Simulation summary

At the r²SCAN+rVV10 level, TlGaI4 (P21/c, No. 14) shows a computed smallest direct band-gap energy Eg,dir of 2.87 eV and a computed band gap including spin-orbit coupling of 2.61 eV.
According to HSE06 hybrid DFT, ZrTeSe2 (P21/m) has a computed smallest direct band-gap energy Eg,dir of 0.50 eV, a computed band gap including spin-orbit coupling of 0.29 eV and a computed lowest direct bandgap including spin-orbit interaction of 0.51 eV.
At the HSE06 hybrid DFT level, Fe(C3H6O)2(SCN)2 (P-1, No. 2) shows a computed smallest direct band-gap energy Eg,dir of 2.88 eV.
According to r²SCAN+rVV10, Cs2MgNp2S6 (C2/m, No. 12) has a computed smallest direct band-gap energy Eg,dir of 1.17 eV.
At the HSE06 hybrid DFT level, TlBa2NpF8 (I-4m2, No. 119) shows a computed smallest direct band-gap energy Eg,dir of 3.33 eV.
At the HSE06 hybrid DFT level, RbCuVCl6 (C2) shows a computed smallest direct band-gap energy Eg,dir of 2.57 eV.
According to HSE06 hybrid DFT, LiAgSnBr4 (Imma, No. 74) has a computed smallest direct band-gap energy Eg,dir of 3.53 eV, a computed band gap including spin-orbit coupling of 3.32 eV and a computed lowest direct bandgap including spin-orbit interaction of 3.45 eV.
According to r²SCAN+rVV10, Rb2Ag2SrBr6 (C2/m) has a computed smallest direct band-gap energy Eg,dir of 3.13 eV.